DFT results

At the r2SCAN+D4 level, monoclinic cesium rubidium gold bromide (CsRb5Au2Br4) (C2/m, no. 12) shows a cell volume per atom of 42 Å^3/atom. According to HSE06 hybrid DFT, tetragonal HfIr4Al3 intermetallic (P4/mmm, no. 123) has a computed bandgap of 0.0 eV. At the HISS+SOC level, hexagonal tungsten hydride (WH) (P63/mmc, no. 194) (-4.5% isotropic strain within the (0001) plane) (remark: without LO-TO splitting) shows an ω_max(Γ) of 1157 1/cm. At the r2SCAN meta-GGA level, monoclinic cobalt cadmium oxide (CoCd2O3) (Cc, no. 9) (remark: not the ground state) shows a N(E) within ~0.4 eV of E_F of 0.373 states/eV per atom, a spin polarisation near the Fermi level of -91.48 % and a highest spin moment of any atom of 2.550 μ_B. According to optB88-vdW, rhombohedral Al2B3P4Sb (R3m, no. 160) (remark: doubtful: it includes the strain energy of another functional's geometry) has a formation energy of -0.2 eV atom⁻¹. At the r2SCAN meta-GGA level, orthorhombic Sn2Ga4PtPdCa2 (Amm2, no. 38) shows a D_calc of 7.033 g/cc, an average nearest-neighbour interatomic distance of 2.698 angstrom, a c of 11.80 angstrom, an average distance d_avg from Pd to the 5 nearest atoms of 2.555 angstrom and an average distance d_avg from Pt to the 5 nearest atoms of 2.556 angstrom. At the vdW-DF3-opt2 level, BiAlF6 (R-3) (at 16 GPa) shows a computed lowest direct bandgap of 5.172 eV. According to DFT (PBEsol), blue gold (In2Au) has a bulk elastic modulus of 69 GPa. At the DFT (PBEsol) level, LuZrTaO6 (P42nm) shows a cell volume per atom of 13 Å^3/atom. At the r2SCAN meta-GGA level, rhombohedral GaInBi2 intermetallic (R3m, no. 160) shows a cell volume per atom of 35 Å^3/atom. According to r2SCAN meta-GGA, cubic CdRh2Zn intermetallic (Fm-3m, no. 225) (remark: without LO-TO splitting) has an ω_max(Γ) of 213 1/cm. At the OFR2 level, Ba3LaN4 (I4/mmm) shows a computed bandgap of 0.0 eV.